We ran RPBE on r2SCAN geometries on S substituting for Ru at the (10$\bar{1}$1) coherent twin boundary in ruthenium metal (Ru) (P6$_{3}$/mmc) (remark: not checked against measurements; a lower structure may be missing) and found that its segregation energy E$_{seg}$ at the fault-plane site with the smaller atomic volume, negative if segregation is favourable is -0.949 eV.
When B in place of one Si atom in the top plane of the Co/Si-terminated CoSi(100) surface is calculated with rev-vdW-DF2 (remark: this method missed its lab check on pure metals), the segregation energy relative to the equivalent site 4.4 Å below the surface (negative if this site is favored) is -0.11 eV.
When V substituting for Ni at the (110) antiphase boundary in nickel monoaluminide (NiAl) (Pm$\bar{3}$m) (with a shift of 1/2[1-11], after sliding sideways from the ideal structure) is calculated with RPBE on r2SCAN geometries (remark: not checked against measurements), the E$_{seg}$ at the site nearest the fault plane, negative for binding is -0.132 eV.
We ran r²SCAN on Ir_Al at the unstable stacking fault along the 1/6[11$\bar{2}$] slip path on (111) in aluminum (Al) (Fm$\bar{3}$m) (remark: not checked against measurements) and found that its E$_{seg}$ at the site nearest the fault plane, negative for binding is 0.042 eV, its ΔE$_{seg}$ (most favorable site near the fault, negative = segregation favored) is -0.061 eV and its change in fault energy per 1% of sites, estimated for a dilute random solid solution is 3.4 mJ/m².
We ran PBEsol on r2SCAN geometries on Se_N at the (0001) I2 stacking fault in gallium(III) nitride (GaN) (P6$_{3}$mc) (charge +1) (remark: not checked against measurements) and found that its dopant segregation energy at the site closest to the fault plane, taken from the side of the polar fault with the lower dopant energy, negative values meaning segregation is favored is 0.016 eV and its dopant segregation energy at the most favorable site near the fault, taken from the side of the polar fault with the lower dopant energy, negative values meaning segregation is favored is -0.014 eV.
We ran HSE06 on r2SCAN geometries on N on Sb's site at the coherent twin boundary on (111) in GaSb (F-43m) (a rotation twin, charge 0) (remark: not checked against measurements) and found that its E$_{seg}$ at the site nearest the fault plane, negative for binding is 0.007 eV and its ΔE$_{seg}$ (most favorable site near the fault, negative = segregation favored) is -0.002 eV.
We ran r²SCAN on Ti_Ru at the (110) APB in ruthenium aluminide (RuAl) (Pm$\bar{3}$m) (with a shift of 1/2[1-11], after sliding sideways from the ideal structure) (remark: not checked against measurements) and found that its E$_{seg}$ at the site nearest the fault plane, negative for binding is 0.017 eV and its ΔE$_{seg}$ (most favorable site near the fault, negative = segregation favored) is -0.042 eV.
When Bi substituting for Pt at the (111) coherent twin boundary in platinum (Pt) (Fm$\bar{3}$m) is calculated with RPBE on r2SCAN geometries (remark: not checked against measurements), the E$_{seg}$ at the site nearest the fault plane, negative for binding is -0.164 eV.
We ran PBEsol on rescaled r2SCAN geometries (VASP) on Sn substituting for Ga at the (111) coherent twin boundary in gallium(III) phosphide (GaP) (F$\bar{4}$3m) (a rotation twin, charge +1) (remark: not checked against measurements; uncertain by about 0.005 eV from the potential step across the fault) and found that its dopant segregation energy at the site closest to the fault plane, taken from the side of the polar fault with the lower dopant energy, negative values meaning segregation is favored is -0.023 eV.
We ran r²SCAN on Cr_Ir at the (110) APB in IrAl (Pm$\bar{3}$m) (with a shift of 1/2[1-11], after sliding sideways from the ideal structure) (remark: not checked against measurements) and found that its E$_{seg}$ at the site nearest the fault plane, negative for binding is -0.295 eV.
We ran PBEsol on r2SCAN geometries on V substituting for Cu at the (111) coherent twin boundary in copper (Cu) (Fm$\bar{3}$m) (remark: not checked against measurements) and found that its E$_{seg}$ at the site nearest the fault plane, negative for binding is 0.038 eV and its ΔE$_{seg}$ (most favorable site near the fault, negative = segregation favored) is -0.006 eV.
When F_S at the (0001) I2 stacking fault in cadmium(II) sulfide (CdS) (P6$_{3}$mc) (charge +1) is calculated with PBEsol on r2SCAN geometries (remark: not checked against measurements), the dopant segregation energy at the site closest to the fault plane, taken from the side of the polar fault with the lower dopant energy, negative values meaning segregation is favored is 0.048 eV and the dopant segregation energy at the most favorable site near the fault, taken from the side of the polar fault with the lower dopant energy, negative values meaning segregation is favored is 0.001 eV.